Simulation summary

- bare W(110), reaction C5HF6O2* + H2 → Hhfac + H* at a full inhibitor layer of hexafluoroacetylacetone (enol) (bound by Hhfac → C5HO2F6* + ½ H2; 2.0 per nm²), 1.48 nm² cell, gas at 10 Pa: transition-state theory on optB88-vdW//r²SCAN+rVV10 (remark: r2SCAN+rVV10 missed its lab check on layers' densities and losses) decadic logarithm of the reverse reaction rate constant, k in s⁻¹, at 250 °C 9.6, Arrhenius desorption energy E$_{des}$ of the gaseous product, T = 250 °C 2.92 eV, log10(k$_{des}$/s⁻¹) of the gaseous product at 250 °C -8.3, log10 of the reactive sticking coefficient at 250 °C -28.8
- SiC in P6$_{3}$mc, No. 186, F_C at the C core of the basal-plane 30° Shockley partial dislocation, 4H polytype, Burgers vector 1/3⟨1-100⟩, line along ⟨11-20⟩, glide plane (0001), core structure: glide set, with its core atoms paired along the line, one defect per 12.3 Å of line: DFT (r2SCAN) (remark: this method missed its lab check in Si) E$_{b}$ to the dislocation (q = +1, E$_{b}$ > 0 attractive) 3.53 eV, E$_{b}$ to the dislocation (q = +2, E$_{b}$ > 0 attractive) 3.47 eV, E$_{b}$ to the dislocation (q = 0, E$_{b}$ > 0 attractive) 4.29 eV, E$_{b}$ to the dislocation (q = -1, E$_{b}$ > 0 attractive) 5.62 eV
- hydroxylated bixbyite Y$_{2}$O$_{3}$ (111) slab, 3.1 bridging OH per nm², 1.0 OH per nm² replaced by Cl, 1.94 nm² cell: rev-vdW-DF2//r²SCAN+rVV10 change in vacuum level on surface modification, aligned to the potential in the slab interior 0.66 eV
- Si–Si bond cleavage in the silicon cluster model Si(SiH$_{3}$)F$_{2}$-SiH$_{3}$ by HF and acetic acid in aqueous solution, 3 further explicit waters, etchant at 1 mol/L, its parts already together, associative path: r²SCAN-D4/SMD//B3LYP-D4 (remark: this method missed its lab check; in ωB97M-V/SMD it lies below a neighboring minimum, so is no barrier from that side) Gibbs free energy change at 25 °C from the separated reactants to the third transition state (2 H transfers) 61.7 kJ/mol